Calculated properties

1. CaNiGa₂ in Cmcm, orthorhombic, (130)-oriented surface, spin polarisation off: r2SCAN work function Φ 3.59 eV
2. Os₂VGe in Fm-3m, cubic, (221)-oriented surface: r2SCAN+rVV10 work function Φ 4.59 eV
3. Cu₁₇SiP₉ in I-4m2, tetragonal, (100)-oriented surface: r2SCAN work function Φ 4.76 eV
4. AcNiC₂ in P4/nmm, tetragonal, (112)-oriented surface, spin polarisation off: r2SCAN work function Φ 2.16 eV
5. Al₃W₈N₁₆ in R-3m, rhombohedral, (0001)-oriented surface: r2SCAN work function Φ 7.15 eV
6. hexagonal MnFeP, (10-11)-oriented surface: r2SCAN work function Φ 3.96 eV
7. L21 Co₂TaGa, (331)-oriented surface: r2SCAN work function Φ 4.56 eV
8. Zr2Ta2C3 in C2/m, (201) surface: r2SCAN work function Φ 3.70 eV
9. ScFeSi in Pnma, (101) surface: r2SCAN work function Φ 3.34 eV
10. Lu₂CuAl in P4/mmm, tetragonal, (102)-oriented surface: r2SCAN work function Φ 3.63 eV
11. MnCu3P2 in R-3m, (01-18) surface: r2SCAN work function Φ 4.95 eV
12. Sc₂RuPt in Fm-3m, cubic, (111)-oriented surface: r2SCAN work function Φ 3.75 eV
13. ZrPb₂ in I4/mcm, tetragonal, (110)-oriented surface: r2SCAN work function Φ 4.09 eV
14. Ta₄GeC₃ in R-3m, rhombohedral, (01-18)-oriented surface: r2SCAN work function Φ 3.69 eV
15. CsCu₃O₄ in Cmmm, orthorhombic, (001)-oriented surface: r2SCAN work function Φ 2.71 eV
16. Sr₂MgPt₂ in Immm, orthorhombic, (114)-oriented surface: r2SCAN work function Φ 2.67 eV
17. BaAl₂C₂ in I4/mmm, tetragonal, (001)-oriented surface: r2SCAN work function Φ 1.75 eV
18. Mn₂Pd₉Br in P-4m2, tetragonal, (001)-oriented surface: r2SCAN work function Φ 5.24 eV
19. thorium disilicide in P6/mmm, hexagonal, (11-20)-oriented surface: r2SCAN+rVV10 work function Φ 3.77 eV
20. Na₃Li₄SrAg₂Mg₂Te₈ in C2, monoclinic, (001)-oriented surface: r2SCAN work function Φ 4.77 eV
21. Ba₂Ac₂GeS₃ in Pmma, orthorhombic, (001)-oriented surface: r2SCAN+rVV10 work function Φ 1.85 eV
22. NbAs2 in C2/m, (40-1) surface: r2SCAN work function Φ 4.99 eV
23. Ac₃Cu₄Ge₄ in Immm, orthorhombic, (112)-oriented surface: r2SCAN work function Φ 3.35 eV
24. Y2Hf7N10 in C2/m, (51-1) surface: r2SCAN work function Φ 2.28 eV
25. TiNb₂Co₂NiSi₃ in P2₁/c, monoclinic, (10-1)-oriented surface, spin polarisation off: r2SCAN work function Φ 4.50 eV
26. Ca₅Si₃ in I4/mcm, tetragonal, (102)-oriented surface: r2SCAN work function Φ 2.97 eV
27. IrPt₃Si₂ in I-42d, tetragonal, (102)-oriented surface: r2SCAN work function Φ 5.14 eV
28. Hf₅Si₃B in P6₃/mcm, hexagonal, (0001)-oriented surface: r2SCAN work function Φ 3.43 eV
29. Ru₂AlSi in P4/mmm, tetragonal, (102)-oriented surface: r2SCAN work function Φ 4.77 eV
30. InTe₃ in Cmcm, orthorhombic, (010)-oriented surface: r2SCAN+rVV10 work function Φ 4.88 eV
31. ReAu₅Bi₃Sb₃As₆ in P-3, trigonal, (20-21)-oriented surface: r2SCAN work function Φ 4.54 eV
32. NaSr₅Zn₆O₁₂ in P2₁, monoclinic, (101)-oriented surface: r2SCAN work function Φ 4.11 eV